When gaseous Mo(C2H5)CpI(CO)(NO) is calculated with ωB97X-D3(BJ), the μ is 5.01 D.
When gaseous Rh(SiH3)(PF3)2 is calculated with ωB97X-D3(BJ), the μ is 1.76 D.
We ran ωB97M-V without VV10//ωB97X-D3(BJ) on gaseous GeH2(OMe) (name: dihydrido(methoxo)germanium) and found that its dipole moment μ is 1.13 D.
When gaseous Hf(NHMe)4 is calculated with PBE0-D3(BJ), the μ is 0.38 D, the ε_HOMO is -6.10 eV, the theoretical HOMO-LUMO energy gap is 5.79 eV, the zero-point vibrational energy (ZPVE) is 559.6 kJ/mol, the S°_298 is 543 J/(mol K) and the harmonic ν̃ of the most intense IR band is 2991 cm^-1.
We ran scalar-relativistic r2SCAN on an isolated neutral Ne–Ba atom pair (for the lowest state found, signed by the polarity of the barium end) and found that its electric dipole moment at an internuclear distance of 3.25 Å is -1.13 D and its electric dipole moment at an internuclear distance of 3.5 Å is -0.92 D.
We ran PBE0-D3(BJ) on gaseous [HfMe4]2 and found that its μ is 2.43 D, its ε_HOMO is -7.12 eV, its theoretical HOMO-LUMO energy gap is 5.91 eV, its zero-point vibrational energy (ZPVE) is 725.0 kJ/mol, its S°_298 is 665 J/(mol K) and its harmonic ν̃ of the most intense IR band is 1176 cm^-1.
We ran ωB97M-V without VV10//ωB97X-D3(BJ) on gaseous BCl(OH2) (name: aquachloroboron) and found that its dipole moment μ is 3.68 D.
When an isolated pair of neutral Re and Pt atoms (lowest electronic state found, positive if the Pt end is positive) is calculated with scalar-relativistic r2SCAN, the electric dipole moment at an internuclear distance of 0.45 Å is -1.28 D, the electric dipole moment at an internuclear distance of 0.5 Å is -1.34 D, the electric dipole moment at an internuclear distance of 0.6 Å is -2.33 D, the electric dipole moment at an internuclear distance of 0.7 Å is 0.50 D, the electric dipole moment at an internuclear distance of 0.8 Å is -1.90 D and the electric dipole moment at an internuclear distance of 0.9 Å is -1.48 D.
When gaseous CH3CH(CH3)OH is calculated with PBE0-D3(BJ), the molecular dipole moment is 1.60 D, the ε_HOMO is -7.81 eV, the theoretical HOMO–LUMO energy gap is 7.58 eV, the zero-point vibrational energy (ZPVE) is 283.9 kJ/mol and the absolute entropy at 298 K and standard pressure is 304 J/(mol K).
When gaseous GaCl is calculated with PBE0-D3(BJ), the μ is 2.53 D, the ε_HOMO is -7.59 eV, the theoretical HOMO-LUMO energy gap is 5.90 eV, the zero-point vibrational energy (ZPVE) is 2.1 kJ/mol, the S°_298 is 240 J/(mol K) and the harmonic ν̃ of the most intense IR band is 355 cm^-1.
When gaseous MgCpF is calculated with PBE0-D3(BJ), the μ is 2.72 D, the ε_HOMO is -7.26 eV, the theoretical HOMO-LUMO energy gap is 6.51 eV, the zero-point vibrational energy (ZPVE) is 225.6 kJ/mol, the S°_298 is 324 J/(mol K) and the harmonic ν̃ of the most intense IR band is 814 cm^-1.
We ran scalar-relativistic r2SCAN on an isolated neutral S–Ru atom pair (for the lowest state found, signed by the polarity of the ruthenium end) and found that its electric dipole moment at an internuclear distance of 0.25 Å is -0.56 D, its electric dipole moment at an internuclear distance of 0.3 Å is -0.97 D, its electric dipole moment at an internuclear distance of 0.35 Å is -2.16 D, its electric dipole moment at an internuclear distance of 0.4 Å is -2.20 D, its electric dipole moment at an internuclear distance of 0.45 Å is -2.14 D and its electric dipole moment at an internuclear distance of 0.5 Å is -0.01 D.
When gaseous Zr(OMe)4(C2H4) is calculated with PBE0-D3(BJ), the μ is 0.52 D, the ε_HOMO is -7.44 eV, the theoretical HOMO-LUMO energy gap is 7.20 eV, the zero-point vibrational energy (ZPVE) is 569.9 kJ/mol, the S°_298 is 637 J/(mol K) and the harmonic ν̃ of the most intense IR band is 1216 cm^-1.
When an isolated neutral Ru–Ba atom pair (for the lowest state found, signed by the polarity of the barium end) is calculated with scalar-relativistic r2SCAN, the electric dipole moment at an internuclear distance of 1.4 Å is 0.18 D, the electric dipole moment at an internuclear distance of 1.5 Å is 0.52 D, the electric dipole moment at an internuclear distance of 1.6 Å is 0.98 D, the electric dipole moment at an internuclear distance of 1.8 Å is 2.08 D, the electric dipole moment at an internuclear distance of 2 Å is 3.21 D and the electric dipole moment at an internuclear distance of 2.2 Å is 5.86 D.
We ran ωB97M-V without VV10//ωB97X-D3(BJ) on gaseous CoCl2(py) (name: dichloro(pyridine)cobalt) and found that its dipole moment μ is 8.06 D.
We ran scalar-relativistic r2SCAN on an isolated neutral Ar–Pb atom pair (for the lowest state found, signed by the polarity of the lead end) and found that its electric dipole moment at an internuclear distance of 2.2 Å is -2.72 D, its electric dipole moment at an internuclear distance of 2.4 Å is -2.12 D, its electric dipole moment at an internuclear distance of 2.6 Å is -1.60 D, its electric dipole moment at an internuclear distance of 2.8 Å is -1.19 D and its electric dipole moment at an internuclear distance of 3 Å is -0.88 D.
We ran scalar-relativistic r2SCAN on an isolated neutral Mo–Hf atom pair (for the lowest state found, signed by the polarity of the hafnium end) and found that its electric dipole moment at an internuclear distance of 0.35 Å is -1.04 D, its electric dipole moment at an internuclear distance of 0.4 Å is 0.05 D, its electric dipole moment at an internuclear distance of 0.45 Å is -5.20 D, its electric dipole moment at an internuclear distance of 0.5 Å is -1.76 D, its electric dipole moment at an internuclear distance of 0.6 Å is 0.50 D and its electric dipole moment at an internuclear distance of 0.7 Å is 0.55 D.
When an isolated pair of neutral Be and Tl atoms (lowest electronic state found, positive if the Tl end is positive) is calculated with scalar-relativistic r2SCAN, the electric dipole moment at an internuclear distance of 0.15 Å is -0.10 D, the electric dipole moment at an internuclear distance of 0.2 Å is -0.22 D, the electric dipole moment at an internuclear distance of 0.25 Å is -0.44 D, the electric dipole moment at an internuclear distance of 0.3 Å is -0.67 D, the electric dipole moment at an internuclear distance of 0.35 Å is -0.69 D and the electric dipole moment at an internuclear distance of 0.4 Å is -0.61 D.
When an isolated neutral Sr–Xe atom pair (for the lowest state found, signed by the polarity of the xenon end) is calculated with scalar-relativistic r2SCAN, the electric dipole moment at an internuclear distance of 1.4 Å is 0.39 D, the electric dipole moment at an internuclear distance of 1.5 Å is -0.65 D, the electric dipole moment at an internuclear distance of 1.6 Å is -1.44 D, the electric dipole moment at an internuclear distance of 1.8 Å is -0.92 D, the electric dipole moment at an internuclear distance of 2 Å is 0.08 D and the electric dipole moment at an internuclear distance of 2.2 Å is 1.34 D.
When gaseous Si(GeH3)(OMe)3 (name: (germyl)trimethoxysilane) is calculated with ωB97M-V without VV10//ωB97X-D3(BJ), the dipole moment μ is 1.58 D.
We ran PBE0-D3(BJ) on gaseous ZrEt (remark: a ground state's spin is unsure) and found that its μ is 0.49 D, its ε_HOMO is -4.44 eV, its theoretical HOMO-LUMO energy gap is 2.79 eV, its zero-point vibrational energy (ZPVE) is 161.3 kJ/mol, its S°_298 is 314 J/(mol K) and its harmonic ν̃ of the most intense IR band is 3026 cm^-1.
When an isolated neutral Hg–Tl atom pair (for the lowest state found, signed by the polarity of the thallium end) is calculated with scalar-relativistic r2SCAN, the electric dipole moment at an internuclear distance of 2.8 Å is 0.11 D.
When gaseous W(OH)Cl4 is calculated with ωB97X-D3(BJ), the μ is 1.82 D.
We ran PBE0-D3(BJ) on gaseous Ti(CH2tBu)(NMe2)3 and found that its μ is 1.67 D, its ε_HOMO is -6.12 eV, its theoretical HOMO-LUMO energy gap is 5.59 eV, its zero-point vibrational energy (ZPVE) is 1032.6 kJ/mol, its S°_298 is 649 J/(mol K) and its harmonic ν̃ of the most intense IR band is 2975 cm^-1.